Calculated properties

Calculations on the nitrogen self-interstitial (N_i) in monoclinic Al3 Ga1 N4 (Cm, monoclinic) (at the chemical potential limit most favorable to the defect) with r2SCAN with HSE06 band edges yield a defect formation enthalpy with the Fermi energy at midgap of 5.80 eV.

Calculations on a dilute In solute in Sc3SnC (Pm-3m) with r²SCAN (remark: it replaces Sn) yield a dissolution enthalpy under solute-saturated conditions of -0.15 eV, a solute relaxation volume of 1.0 Å³ per solute atom and a strongest solute–vacancy binding energy among neighboring sites of -0.16 eV.

Calculations on dilute-limit Cu incorporation in vasilite (Pd16S7) with r²SCAN (remark: it replaces Pd) yield a dissolution enthalpy under solute-saturated conditions of 0.05 eV and a solute relaxation volume of -2.3 Å³ per solute atom.

Calculations on a neutral Se vacancy in MgCd3Se4 (P-43m) (Se-rich) with r2SCAN+rVV10 yield an unrelaxed formation energy E_f of 4.06 eV and a ΔM_tot of 0.0 μB.